Simulation summary

According to HSE06+D3(BJ), Sb2SnSe5 (space group P1) has a calculated maximum gap around the Fermi energy of 2.119 eV and a calculated energy gap between occupied and unoccupied states of 2.119 eV. At the HISS level, the point defect V_{Li}^× in tavorite LiFeSO4F (space group P-1) (simulation box of 32 atoms) (remark: doubtful) shows a calculated maximum gap around the Fermi energy of 3.288 eV. According to DFT-HSE06, the point defect Cu_{Ca} in Li2CaMgCl6 (space group R3) (1/4 substitution) has a calculated maximum gap around the Fermi energy of 4.237 eV, a calculated energy gap between occupied and unoccupied states of 2.073 eV, a net magnetic moment of the simulation cell (spin only) of 1 Bohr magnetons and a maximum site-projected spin moment of 0.676 Bohr magnetons. According to evGW0@PBEsol, TaNbO5 (space group P2/m) has a calculated maximum gap around the Fermi energy of 3.353 eV and a calculated energy gap between occupied and unoccupied states of 3.353 eV. According to RS-DDH, a neutral S interstitial in PbCd5S6 (space group Pm) (24-atom cell) has a calculated maximum gap around the Fermi energy of 1.921 eV and a calculated energy gap between occupied and unoccupied states of 1.921 eV. At the DFT-r2SCAN level, the point defect Ir_{Ni} in a sheet of NiS2 (1/8 substitution) shows a calculated maximum gap around the Fermi energy of 0.777 eV and a calculated energy gap between occupied and unoccupied states of 0.000 eV. At the r²SCAN+D3(BJ) level, the point defect P_{N} in MgHN (space group Ama2) (1/16 substitution) shows a calculated maximum gap around the Fermi energy of 2.941 eV and a calculated energy gap between occupied and unoccupied states of 2.941 eV. According to DD-RSH-CAM, Ga2AlAsSb2 (space group P2) has a calculated maximum gap around the Fermi energy of 0.944 eV and a calculated energy gap between occupied and unoccupied states of 0.944 eV. According to CAM-B3LYP, the point defect V_{P}^× in BaThP2O8 (space group C2/c) (simulation box of 48 atoms) (remark: doubtful) has a calculated maximum gap around the Fermi energy of 5.718 eV. According to DFT-HSE06, Pd3ZnO6 (space group Cmmm) has a calculated maximum gap around the Fermi energy of 1.084 eV and a calculated energy gap between occupied and unoccupied states of 1.084 eV. According to DFT-HSE06, ordered PbSe0.75Te0.25 (space group Cmmm) has a calculated maximum gap around the Fermi energy of 0.688 eV and a calculated energy gap between occupied and unoccupied states of 0.688 eV. At the DFT-r2SCAN level, the point defect Ge_{S} (site 3 of 6) in HP2-SiS2 (1/24 substitution) shows a calculated maximum gap around the Fermi energy of 2.115 eV and a calculated energy gap between occupied and unoccupied states of 2.115 eV.